Simulation summary

Calculations on an O atom (neighbours Ga at 1.84 Å (which has 4 O), Ga at 1.88 Å (3 O), Ga at 1.94 Å (4 O); 2.72 Å from the defect) at an O vacancy (charge +1; the missing O was bonded to 2 In and 1 Ga; nearest metals Ga at 1.8 Å, In at 2.3 Å, In at 2.6 Å, Zn at 2.7 Å and Ga at 3.1 Å) in underdense amorphous InGaZnO₄ of density 4.75 g/cm³ with HSE06 on r²SCAN geometries (remark: not checked against measurements; a learned potential made the glass; this form is never the stable one in HSE06) yield a ¹⁷O isotropic hyperfine coupling constant of -62.6 MHz, a ¹⁷O hyperfine coupling A_xx (smallest-magnitude principal value) of -51.5 MHz, an intermediate-magnitude principal component of the oxygen-17 hyperfine interaction of -52.0 MHz and a principal ¹⁷O HFCC (largest in magnitude) of -84.4 MHz.